[transition-state theory on r2SCAN+rVV10] a-Si:H with 10 at.% H (H₁₂Si₁₀₈ model), reaction Si-Si + CH3OH → Si-OCH3 + H-Si of one molecule with one Si-Si bond, one typical site, d(Si–Si) = 2.36 Å, attacked Si bound to 4 Si, leaving Si to 4 Si, ∠(attacked–leaving–neighbor) = 88°, 102°, 111° (remark: not checked against measurements; a learned potential made the glass; some cells of the glass have a lower form; may be several orders of magnitude too high; the highest of 3 saddles; no tunnelling or back reaction): log10 of the rate in s⁻¹, normalized per bond, at the equilibrium gas loading for 1 bar and 25 °C = -44.9
[transition-state theory on r2SCAN+rVV10] amorphous Si₄₂C₁₀O₆₄ cell representing H-free SiOC with 9 at.% C, reaction Si-O + CH3OH → Si-OCH3 + H-O of one molecule with one Si-O bond, one representative site, d(Si–O) = 1.67 Å, ∠Si–O–Si = 131°, attacked Si bound to 3 O + 1 C, leaving O to 2 Si (remark: not checked against measurements; the glass is a bond-switching model; other bonds change too; may be several orders of magnitude too high; no tunnelling or back reaction): log10 of the rate in s⁻¹, normalized per bond, at the equilibrium gas loading for 1 bar and 25 °C = -28.8
[transition-state theory on r2SCAN+rVV10] amorphous Si2N2O, reaction Si-N + CH3OH → Si-OCH3 + H-N of one molecule with one Si-N bond, at one 1.74 Å bond picked for a low product, with the attacked Si bonded to 1 O and 3 N, and the leaving N to 3 Si at angles of 115° and 121° to the bond (remark: not checked against measurements; a learned potential made the glass; other bonds change too; may be several orders of magnitude too high; the attacked bond doesn't fully break; no tunnelling or back reaction): log10 of the rate in s⁻¹, normalized per bond, at the equilibrium gas loading for 1 bar and 25 °C = -23.3
[transition-state theory on r2SCAN+rVV10] vitreous GeSe, reaction Ge-Ge + H2O → Ge-OH + H-Ge of one molecule with one Ge-Ge bond, representative site, bond length 2.56 Å, first shell of attacked Ge: 1 Se + 2 Ge, first shell of leaving Ge: 1 Se + 3 Ge at 98°, 128°, 132° to the bond (remark: not checked against measurements; a learned potential made the glass; other bonds change too; may be several orders of magnitude too high; the attacked bond doesn't fully break; includes a lasting rearrangement of the glass; no tunnelling or back reaction): log10 of the rate in s⁻¹, normalized per bond, at the equilibrium gas loading for 1 bar and 25 °C = -20.6
[transition-state theory on r2SCAN+rVV10] vitreous SrTiO₃, reaction Ti-O + H2 → Ti-H + H-O of one molecule with one Ti-O bond, at one 1.98 Å bond chosen for a low-energy saddle point, where the Ti under attack has 5 O neighbours and the leaving O has 3 Ti and 1 Sr, its other bonds lying at 96°, 107° and 156° to this one (remark: not checked against measurements; a learned potential made the glass; other bonds change too; may be several orders of magnitude too high; the search is unsure in glasses with a metal; reducing the cations instead may be far more favourable; the attacked bond doesn't fully break; no tunnelling or back reaction): log10 of the rate in s⁻¹, normalized per bond, at the equilibrium gas loading for 1 bar and 25 °C = -6.6